In₅Al₂As₄P₃ (R3m), sheared by +2.25% between the [11̄00] and [0001] axes | PET-MAD-S 1.6 (machine-learned potential) | E(ε) − E(0) 1.232 meV/atom | shear stress τ 0.648 GPa
Fe₅Ni (P4/mmm), -1.5% [001] uniaxial strain | PET-OMat-S (machine-learned potential) (remark: not the ground state) | E(ε) − E(0) 1.069 meV/atom | uniaxial normal stress (compression negative) -0.639 GPa
Ru, +3% [112̄0] uniaxial strain | PET-OMAD-S (machine-learned potential) | E(ε) − E(0) 17.07 meV/atom | uniaxial normal stress (compression negative) 13.43 GPa
Ba2Ag5LaSe5S (Cm), +1% biaxial strain in the (010) plane, other dimensions held | DFT (r2SCAN) | E(ε) − E(0) 1.777 meV/atom | mean in-plane stress σ∥ (positive = tensile) 1.060 GPa
ordered In₀.₅Ga₀.₅Te (I4/mcm), -1.5% strain along the [100] axis, no transverse cell relaxation | Hartree-Fock+SOC | E(ε) − E(0) 0.619 meV/atom | uniaxial normal stress (compression negative) -0.356 GPa
AgCu2I4 (P-42m), +2.4% biaxial strain in the (001) plane | GFN1-xTB (tight binding) | E(ε) − E(0) 3.401 meV/atom | mean in-plane stress σ∥ (positive = tensile) 0.649 GPa
ordered ZnS₀.₇₅Te₀.₂₅ (R3m), -3% [0001] uniaxial strain | DFT (r2SCAN) | E(ε) − E(0) 6.950 meV/atom | uniaxial normal stress (compression negative) -3.380 GPa
ZnV2O6 (Amm2), +2% biaxial strain in the (001) plane | DFT (r2SCAN) | E(ε) − E(0) 6.116 meV/atom | mean in-plane stress σ∥ (positive = tensile) 3.291 GPa
Mg₂CdZnO₄ (P4̄m2), +1% [001] uniaxial strain | DFT (r2SCAN) | E(ε) − E(0) 0.199 meV/atom | uniaxial normal stress (compression negative) 0.511 GPa
NaLiTeO4 (I-4), +1.6% uniaxial strain along [110] | PBEsol+D3(BJ) | E(ε) − E(0) 0.235 meV/atom | uniaxial normal stress (compression negative) 0.282 GPa
zincblende BN, sheared by +2.25% between the [110] and [001] axes | GFN1-xTB (tight binding) | E(ε) − E(0) 4.028 meV/atom | shear stress τ 9.751 GPa
TaPt (Pmma), +2% [001] uniaxial strain | EAM (force field) (remark: doubtful: it relaxed to a cell whose proportions differ from the given one's by over 8%) | E(ε) − E(0) 2.581 meV/atom | uniaxial normal stress (compression negative) 2.431 GPa